Calculated properties

Compound, Symmetry, Theory, Remark, Result
magnesium rhodium cobalt silicide MgRhCoSi, F-43m, MACE-MPA-0 (machine-learned potential), without LO-TO splitting, highest Γ-point phonon frequency 354 1/cm
InAl4P4As, Imm2, HSE06, -, ΔEf -0.63 eV per atom